formula, case, functional, remark, mean stress-free linear lattice strain [%], Δa/a per unit doping concentration [Å^3], calculated bandgap shift caused solely by the dopants' lattice strain [eV]
InSb (space group F-43m) doped with 9.0×10²⁰ cm⁻³ Si occupying 6.25% of the In sublattice, "neutral dopants in a periodic supercell, undoped r2SCAN+rVV10 lattice parameters", r²SCAN, "not checked against measurements; rough, as the carriers share unlike valleys", -0.221, -2.45, 0.040
CdTe (space group F-43m) doped with 4.5×10²⁰ cm⁻³ Sb occupying 3.12% of the Te sublattice, "neutral dopants in a periodic supercell, undoped r2SCAN+rVV10 lattice parameters", r²SCAN, not checked against measurements, -0.028, -0.63, 0.003